Computed values

1. AgInS2 (Pna21), In on Ag's site, in the growth that favours it most: r2SCAN with HSE06 band edges formation energy with Fermi level at valence band top (charge +2) -1.29 eV, formation energy with Fermi level at valence band top (charge 0) 1.58 eV
2. Hf₀.₅Sc₀.₅Ge₂ (Cmcm), statistically disordered mixed crystal: r2SCAN mean nearest neighbour distances (Hf–Ge) 2.89 Å, mean nearest neighbour distances (Sc–Ge) 2.89 Å